Computed values

Task: estimate the PET-OMat-S (machine-learned potential) result for BaSrPt2Al2 (Pmm2) (2 + 2 superlattice).
Answer: formation enthalpy -0.76 eV/atom

Q: What does r²SCAN give for a sheet of Zn2PBr (remark: doubtful)?
A: The EA is 3.70 eV.

Q: What does GGA-PBEsol give for ordered Hf0.25Zr0.25Ti0.5O2 (No. 3) (1/1 superlattice) (remark: doubtful)?
A: The m_e* is 3.44 m0.

Q: What does GGA-PBEsol give for Sc2AlN3 (I4/mmm)?
A: The density ρ is 4.237 g/cm³, the average nearest-neighbor distance is 2.092 angstrom, the cell parameter a is 3.099 angstrom, the c-axis length is 12.97 angstrom and the mean Al–neighbor distance (6 nearest neighbors) is 2.151 angstrom.